DFT results

| compound | space group | case | functional | remark | result |
|---|---|---|---|---|---|
| NiCu4Ag4 | I4/mmm | - | r2SCAN+rVV10 | doubtful: it includes the strain energy of another functional's geometry | energy of formation 0.16 eV per atom |
| Mg2ZnAl | Amm2 | - | SOGGA | - | theoretical band gap 0.00 eV |
| Cu2VSeS3 | Cm | - | r2SCAN | - | density of states within about 0.2 eV of the Fermi level 0.696 states/eV per atom |
| Sc2OsNi | P4/mmm | - | HSE06 | - | volume 16.1 Å³ per atom |
| Li2HCl | R-3m | +3% biaxial strain in the (0001) plane, other dimensions held | HSE06@PBE | - | theoretical smallest direct gap 4.984 eV |
| Ge3Se4 | C2/m | -0.8% biaxial strain in the (010) plane | r2SCAN | - | longest distance from Se to its first shell of neighbours 2.839 Å; strain normal to the (010) plane 0.599 % |
| Nb8In | I4/mmm | - | HSE06 | - | energy of formation -0.02 eV per atom |
| Cs2TiClBr5 | I4mm | - | PBEsol | - | volume 32.7 Å³ per atom |
| In2SnGeO7 | Cm | - | r2SCAN | - | hole mass (harmonic mean over directions) 2.015 m_e |
| CsHP2MoO9 | P21/c | - | mBEEF | - | theoretical band gap 3.51 eV |
| PdPtB | P2/m | - | vdW-DF-cx | doubtful: it includes the strain energy of another functional's geometry | energy relative to the Pmn21 order -10.48 meV/atom |
| NiAg2CuIn2 | P3m1 | -4.5% biaxial strain in the (0001) plane | r2SCAN | - | density of states within about 0.2 eV of the Fermi level 0.296 states/eV per atom; energy relative to the unstrained cell 45.62 meV/atom; mean in-plane stress, positive in tension -9.097 GPa |
| Ag2ZnSnSe2Te2 | C2 | - | mBJ | - | theoretical smallest direct gap 0.423 eV |
| NbPt3S4Se4 | P-6m2 | - | LDA | - | density of states within about 0.4 eV of the Fermi level 0.599 states/eV per atom |
| C2H5N7O4 | P21/c | under 1.5 GPa pressure | r2SCAN+D3(BJ) | - | lattice constant a 7.668 Å; lattice constant b 9.757 Å; lattice constant c 8.292 Å; density 2.046 g/cm³; mean distance to the nearest neighbour 1.178 Å; shortest distance from N to its first shell of neighbours 1.023 Å |
| RbLiCrO4 | P31c | - | HSE06+BSE | - | binding energy of the lowest direct exciton 3.232 eV |